Simulation summary

1. α-cristobalite SiO2(101) with 4.9 single silanols per nm², reaction O-H* + SiH3(NEt2) → O-SiH3* + HNEt2 (first ligand exchange), 1.63 nm² cell: transition-state theory on r2SCAN+rVV10 (remark: this method missed its lab check on barriers) decadic logarithm of the unimolecular rate constant (s⁻¹) for reaction of the adsorbed complex at 100 °C 7.3, decadic logarithm of the unimolecular rate constant (s⁻¹) for reaction of the adsorbed complex at 200 °C 8.3, decadic logarithm of the unimolecular rate constant (s⁻¹) for reaction of the adsorbed complex at 300 °C 8.9, decadic logarithm of the unimolecular rate constant (s⁻¹) for reaction of the adsorbed complex at 400 °C 9.4